DFT results

* Ga5Al2N7 (space group Imm2), As substituting for N (site 4 of 4), 7.14% As: HISS theoretical maximum bandgap in the neighbourhood of the Fermi energy 2.732 eV, theoretical energy gap between occupied and unoccupied states 2.732 eV
* Tl<sub>3</sub>FeCl<sub>5</sub> (space group Fmmm), Vac<sub>Tl</sub><sup>0</sup> defect (9-fold site), 36-site supercell: HSE06 (remark: doubtful) theoretical maximum bandgap in the neighbourhood of the Fermi energy 2.187 eV
* AsS2 (space group P21), Te substituting for S (site 6 of 8), 6.25% Te: HSE06+D3(BJ) theoretical maximum bandgap in the neighbourhood of the Fermi energy 1.794 eV, theoretical energy gap between occupied and unoccupied states 1.794 eV
* CaC2-III (space group C2/m): HSE06 theoretical maximum bandgap in the neighbourhood of the Fermi energy 3.587 eV, theoretical energy gap between occupied and unoccupied states 3.587 eV
* CsGdZnTe<sub>3</sub> (space group Cmcm), Vac<sub>Gd</sub><sup>0</sup> defect, 36-site supercell: r²SCAN0 (remark: doubtful: the k-mesh, or the interpolation on it, may be too coarse) theoretical maximum bandgap in the neighbourhood of the Fermi energy 1.683 eV [lab value: undoped CsGdZnTe3 (orthorhombic, Cmcm): band gap 2.12 eV (approximate)]
* ordered Ag<sub>3</sub>Ta<sub>0.5</sub>Nb<sub>0.5</sub>Te<sub>4</sub> (space group P-4m2): r2SCAN theoretical maximum bandgap in the neighbourhood of the Fermi energy 1.251 eV, theoretical energy gap between occupied and unoccupied states 1.251 eV
* Hf2TiVO8 (space group Pmmm), neutral O vacancy (next to 1 Hf and 2 Ti), 36-atom cell: HSE12s (remark: doubtful) theoretical maximum bandgap in the neighbourhood of the Fermi energy 1.232 eV
* Li2CrCl4 (space group C2/c), neutral Li vacancy (6-fold site), 28-atom cell: HSE06 (remark: not the ground state; doubtful) theoretical maximum bandgap in the neighbourhood of the Fermi energy 1.756 eV